Computed values

* Pb3Zn3S2Se4 (P4mm): DFT-r2SCAN density 6.782 g/cm³, mean distance to the nearest neighbour 2.530 Å, lattice constant a 4.135 Å, lattice constant c 17.15 Å, mean distance from the Zn site to its 6 nearest neighbours 2.825 Å
* In2AlP2As (Imm2): DFT-r2SCAN density 4.419 g/cm³, mean distance to the nearest neighbour 2.444 Å, lattice constant a 4.121 Å, lattice constant b 12.31 Å, lattice constant c 5.829 Å, mean distance from the Al site to its 4 nearest neighbours 2.417 Å
* monoclinic Al2Ga2NAs3 (Pm): DFT-PBEsol density 4.635 g/cm³, mean distance to the nearest neighbour 2.195 Å, lattice constant a 5.282 Å, lattice constant b 3.811 Å, lattice constant c 7.692 Å, β of the conventional cell 90.25 °
* FeSi-type RuSi (P213): DFT-PBEsol density 8.314 g/cm³, mean distance to the nearest neighbour 2.380 Å, lattice constant a 4.690 Å, mean distance from the Ru site to its 13 nearest neighbours 2.683 Å [lab value: density = 8.25 g/cm³ (FeSi type), a = 4.73 Å (FeSi type (B20))]
* B1 cerium monotelluride, (001) plane strained biaxially by -1.5%: DFT-PBEsol density 7.568 g/cm³, mean distance to the nearest neighbour 3.069 Å, shortest distance from Ce to its first shell of neighbours 3.069 Å, longest distance from Ce to its first shell of neighbours 3.118 Å, strain normal to the (001) plane 0.044 %
* tetragonal TaNbC2 (P4/mmm): DFT-PBE density 10.99 g/cm³, mean distance to the nearest neighbour 2.234 Å, lattice constant a 3.173 Å, lattice constant c 4.469 Å, mean distance from the C site to its 6 nearest neighbours 2.241 Å
* 2H-silver indium oxide (P6_3/mmc): DFT-PBEsol density 7.213 g/cm³, mean distance to the nearest neighbour 2.090 Å, lattice constant a 3.286 Å, lattice constant c 12.54 Å, mean distance from the Ag site to its 2 nearest neighbours 2.059 Å
* orthorhombic NiPb2 (Pnnm): DFT-PBE density 10.73 g/cm³, mean distance to the nearest neighbour 2.642 Å, lattice constant c 3.640 Å, mean distance from the Pb site to its 4 nearest neighbours 2.881 Å
* tetragonal Au2PbSnTe4 (I-4): DFT-PBEsol density 7.283 g/cm³, mean distance to the nearest neighbour 2.777 Å, lattice constant a 6.493 Å, lattice constant c 13.31 Å, mean distance from the Au site to its 4 nearest neighbours 2.718 Å
* hexagonal Nb4ZrC2N3 (P-6m2): DFT-PBEsol density 7.841 g/cm³, mean distance to the nearest neighbour 2.212 Å, lattice constant a 3.002 Å, lattice constant c 14.35 Å, mean distance from the Zr site to its 6 nearest neighbours 2.348 Å
* CaSnO2 (P4mm): rev-vdW-DF2 density 4.521 g/cm³, mean distance to the nearest neighbour 2.216 Å, lattice constant a 3.971 Å, lattice constant c 4.443 Å, mean distance from the Ca site to its 4 nearest neighbours 2.264 Å
* trigonal Ga2AsSb (P3m1): DFT-PBE density 5.179 g/cm³, mean distance to the nearest neighbour 2.553 Å, lattice constant a 4.227 Å, lattice constant c 6.966 Å, mean distance from the Ga site to its 4 nearest neighbours 2.598 Å